polar orthorhombic (Pca21) HfO2 with Li on 6.25% of the cation sites and compensating vacancies on 4.69% of the O sites (zero stress, one Hf30Li2O61 special quasirandom structure (SQS)) was studied in r²SCAN+rVV10, where its average AIM (Bader) charge of Li equals 0.91 e, its average AIM (Bader) charge of Hf equals 2.72 e and its average AIM (Bader) charge of O equals -1.37 e.